{"formula": "strontium borophosphate", "sg": "P31", "case": "Si_{P}, substituted fraction x = 1/9", "xc": "DFT (PBEsol)", "remark": "doubtful: the cell isn't fully relaxed", "net spin moment of the cell [μB]": 0.977, "largest spin moment on one atom [μB]": 0.104}
{"formula": "Al1 N2 Y1(010) surface", "sg": "Pna21", "case": "d_slab = 10.5 Å", "xc": "r2SCAN meta-GGA", "calculated band gap [eV]": 2.48}
{"formula": "In1 Ni4 Y1", "sg": "F-43m", "case": "neutral V_{Ni}, 24-atom supercell, referenced to the pure elements", "xc": "HSE06 hybrid DFT", "remark": "doubtful: it includes the strain energy of another functional's geometry", "defect formation energy [eV]": 1.34}
{"formula": "Ga3 La2 Pd4 Si1", "sg": "C222", "case": "neutral V_{Pd} (site 3 of 3), 30-atom supercell, referenced to the pure elements", "xc": "r2SCAN+rVV10", "defect formation energy [eV]": 2.05}